crystal & method & remark & result \\
\hline
gas-phase reaction InMe3(OMe2) → InMe3 + Me2O & a collision-limit estimate on ωB97M(2)//PBE0-D3(BJ) & not checked against measurements & maximum possible log10 k∞ at 200 °C, k∞ in s⁻¹ 11.8; maximum possible log10 k∞ at 300 °C, k∞ in s⁻¹ 12.8 \\
gas-phase reaction PtCl3 → PtCl2 + Cl & a collision-limit estimate on r²SCAN-D4//PBE0-D3(BJ) & not checked against measurements; spin-orbit coupling is treated only roughly & maximum possible log10 k∞ at 200 °C, k∞ in s⁻¹ -6.8; maximum possible log10 k∞ at 300 °C, k∞ in s⁻¹ -3.0; maximum possible log10 k∞ at 400 °C, k∞ in s⁻¹ -0.3 \\
gas-phase reaction Al(OSiMe3)3 → Al(OSiMe3)2 + OSiMe3 & a collision-limit estimate on CCSD(T)//PBE0-D3(BJ) & not checked against measurements & maximum possible log10 k∞ at 200 °C, k∞ in s⁻¹ -42.5; maximum possible log10 k∞ at 300 °C, k∞ in s⁻¹ -31.5; maximum possible log10 k∞ at 400 °C, k∞ in s⁻¹ -23.7 \\
gas-phase reaction SnCl3(NEt2) → SnCl3 + NEt2 & a collision-limit estimate on ωB97M-V//PBE0-D3(BJ) & not checked against measurements & maximum possible log10 k∞ at 200 °C, k∞ in s⁻¹ -7.4; maximum possible log10 k∞ at 300 °C, k∞ in s⁻¹ -2.7; maximum possible log10 k∞ at 400 °C, k∞ in s⁻¹ 0.6 \\
gas-phase reaction [ZnMeF]2 → 2 ZnMeF & a collision-limit estimate on ωB97M-V//PBE0-D3(BJ) & not checked against measurements & maximum possible log10 k∞ at 200 °C, k∞ in s⁻¹ 3.5; maximum possible log10 k∞ at 300 °C, k∞ in s⁻¹ 5.8; maximum possible log10 k∞ at 400 °C, k∞ in s⁻¹ 7.3 \\
gas-phase reaction Hf(nBu)(NMe2)3 → Hf(NMe2)3 + nBu & a collision-limit estimate on PBE0-D3(BJ) & not checked against measurements & maximum possible log10 k∞ at 200 °C, k∞ in s⁻¹ -13.1; maximum possible log10 k∞ at 300 °C, k∞ in s⁻¹ -7.2; maximum possible log10 k∞ at 400 °C, k∞ in s⁻¹ -3.1 \\
the gas-phase reaction ZnMe(NEtMe) → Zn(NEtMe) + Me & a collision-limit estimate on ωB97M-V//PBE0-D3(BJ) & not checked against measurements & maximum possible log10 k∞ at 200 °C, k∞ in s⁻¹ -17.5; maximum possible log10 k∞ at 300 °C, k∞ in s⁻¹ -11.2; maximum possible log10 k∞ at 400 °C, k∞ in s⁻¹ -6.8 \\
gas-phase reaction V(nPr)Cl3 → VCl3 + nPr & a collision-limit estimate on ωB97M(2)//PBE0-D3(BJ) & not checked against measurements & maximum possible log10 k∞ at 200 °C, k∞ in s⁻¹ -1.4; maximum possible log10 k∞ at 300 °C, k∞ in s⁻¹ 2.3; maximum possible log10 k∞ at 400 °C, k∞ in s⁻¹ 4.8 \\
gas-phase reaction InCl2(NEtMe) → InCl(NEtMe) + Cl & a collision-limit estimate on ωB97M-V//PBE0-D3(BJ) & not checked against measurements & maximum possible log10 k∞ at 200 °C, k∞ in s⁻¹ -22.7; maximum possible log10 k∞ at 300 °C, k∞ in s⁻¹ -15.6; maximum possible log10 k∞ at 400 °C, k∞ in s⁻¹ -10.6 \\
gas-phase reaction ZrEt(OMe)3 → ZrEt(OMe)2 + OMe & a collision-limit estimate on r²SCAN-D4//PBE0-D3(BJ) & not checked against measurements & maximum possible log10 k∞ at 200 °C, k∞ in s⁻¹ -32.2; maximum possible log10 k∞ at 300 °C, k∞ in s⁻¹ -23.2; maximum possible log10 k∞ at 400 °C, k∞ in s⁻¹ -16.9 \\
gas-phase reaction [Nb(NH2)5]2 → 2 Nb(NH2)5 & a collision-limit estimate on CCSD(T)//PBE0-D3(BJ) & not checked against measurements & maximum possible log10 k∞ at 200 °C, k∞ in s⁻¹ 6.4; maximum possible log10 k∞ at 300 °C, k∞ in s⁻¹ 9.1; maximum possible log10 k∞ at 400 °C, k∞ in s⁻¹ 10.9 \\
gas-phase reaction La(NH2)3 → La(NH2)2 + NH2 & a collision-limit estimate on r²SCAN-D4//PBE0-D3(BJ) & not checked against measurements & maximum possible log10 k∞ at 200 °C, k∞ in s⁻¹ -22.7; maximum possible log10 k∞ at 300 °C, k∞ in s⁻¹ -15.6; maximum possible log10 k∞ at 400 °C, k∞ in s⁻¹ -10.5 \\
the gas-phase reaction InH2F → InH2 + F & a collision-limit estimate on r²SCAN-D4//PBE0-D3(BJ) & not checked against measurements & maximum possible log10 k∞ at 200 °C, k∞ in s⁻¹ -37.8; maximum possible log10 k∞ at 300 °C, k∞ in s⁻¹ -28.3; maximum possible log10 k∞ at 400 °C, k∞ in s⁻¹ -21.7 \\
gas-phase reaction Si(CH2tBu)(NMe2)3 → Si(NMe2)3 + CH2tBu & a collision-limit estimate on CCSD(T)//PBE0-D3(BJ) & not checked against measurements & maximum possible log10 k∞ at 200 °C, k∞ in s⁻¹ -18.6; maximum possible log10 k∞ at 300 °C, k∞ in s⁻¹ -11.6; maximum possible log10 k∞ at 400 °C, k∞ in s⁻¹ -6.6 \\
gas-phase reaction InBr → In + Br & a collision-limit estimate on CCSD(T)//PBE0-D3(BJ) & not checked against measurements; spin-orbit coupling is treated only roughly & maximum possible log10 k∞ at 200 °C, k∞ in s⁻¹ -26.5; maximum possible log10 k∞ at 300 °C, k∞ in s⁻¹ -19.4; maximum possible log10 k∞ at 400 °C, k∞ in s⁻¹ -14.4 \\
gas-phase reaction CuBr → Cu + Br & a collision-limit estimate on r²SCAN-D4//PBE0-D3(BJ) & not checked against measurements & maximum possible log10 k∞ at 200 °C, k∞ in s⁻¹ -21.4; maximum possible log10 k∞ at 300 °C, k∞ in s⁻¹ -15.2; maximum possible log10 k∞ at 400 °C, k∞ in s⁻¹ -10.7 \\